DFT results

Task: estimate the HSE06-D3(BJ)//r2SCAN+rVV10 with a ωB97M-V cluster correction result for the etch step (*O)SiF(CH3)2 + HF(g) → *OH + SiF2(CH3)2(g) (HF breaking the last Si-O back bond) on single-silanol-terminated (101) surface of α-cristobalite SiO₂ with a hydroxyl density of 4.9 nm⁻² (simulation box with 1.63 nm² in-plane area) (remark: r2SCAN+rVV10 missed its lab check on barriers).
Answer: activation barrier (from the adsorbed state) 1.30 eV, transition-state energy (relative to the separated reactants) 0.66 eV and reverse barrier (from the adsorbed products) 1.13 eV